Formula	Symmetry	System	experimental value	Functional	Remark	Result
CoNi2Cu3Sn2	Pm	-3% uniaxial strain along [100]	-	DFT-PBE	-	DOS near E$_F$ (about ±0.2 eV) 0.607 states/eV per atom
V$_2$Al$_9$Pb$_3$ intermetallic	P$\bar{3}$m1	-	-	DFT-PBE	-	largest single-site spin moment (m$_{max}$) 0.000 μ_B
cadmium dolomite (Mg$_{0.5}$Cd$_{0.5}$CO$_3$)	-	-	-	DFT-r2SCAN	-	theoretical smallest direct gap 4.945 eV
manganese nickel tin oxide (MnNi$_2$Sn$_3$O$_9$)	C2/c	-	-	PBE+U	-	lattice constant a 5.920 angstrom; lattice parameter b 9.337 angstrom; cell length c 12.93 angstrom; β angle of the conventional unit cell 93.60 deg
LaScB2Te6	R-3	-	-	MACE-MPA-0 (machine-learned potential)	doubtful: it relaxed to a cell whose proportions differ from the given one's by over 8%; without LO-TO splitting	highest-frequency Γ mode without LO–TO splitting 533 cm-1
ordered Sn$_{0.625}$Ge$_{0.375}$O	Cm	under an applied pressure of 1 GPa	-	GLLB-SC	-	harmonic average of the effective mass of holes over crystal directions 1.073 m0
K$_5$F$_3$Cl$_2$	R$\bar{3}$m	under an applied pressure of 3 GPa	-	DFT-r2SCAN	-	volume per atom 21 Å³ per atom
scandium titanium nitride (Sc$_3$TiN$_4$)	Pm$\bar{3}$m	-	-	WC	doubtful	DOS near E$_F$ (about ±0.2 eV) 0.160 states/eV per atom
Ni$_2$Ag$_3$Al$_3$ intermetallic	P4mm	with the lattice vectors of Ni$_2$Cu$_3$Al$_3$	-	DFT-PBEsol	-	average nearest-neighbor distance ⟨d$_{NN}$⟩ 2.453 angstrom; Ag-site bond distance averaged over the first neighbor shell 2.559 angstrom
strontium ruthenium nitride (SrRuN$_2$)	P4/nmm	-	-	DFT-PBE	-	volume per atom 15 Å³ per atom
ScSbO$_4$	Cmmm	-	-	HSEsol	-	theoretical smallest direct gap 2.987 eV
SrAl4	I4/mmm	+1.6% biaxial strain in the (100) plane, other dimensions held	-	DFT-PBEsol	-	theoretical bandgap 0.0 eV
AlB3N4	Imm2	at 4.5 GPa	-	GFN1-xTB (tight binding)	-	effective mass of electrons 1.08 m0
NbWAl$_6$ intermetallic	Cmmm	-	-	DFT-PBEsol	-	DOS near E$_F$ (about ±0.2 eV) 0.386 states/eV per atom; G$_{VRH}$ 97.37 GPa; E$_{Hill}$ 238.3 GPa; isotropic Poisson ratio (VRH) 0.224; aggregate compressional wave velocity V$_P$ 6.765 km s⁻¹; polycrystalline shear wave velocity 4.035 km s⁻¹
anatase-type SnO$_2$	-	-	SnO2 (P42/mnm): formation enthalpy -577.6 kJ/mol (298 K)	r2SCAN+D3(BJ)	doubtful: it includes the strain energy of another functional's geometry	ΔE$_f$ -1.9 eV atom⁻¹
WSSe	Cm	-	-	PBE+D3(BJ)	-	volume per atom 19 Å³ per atom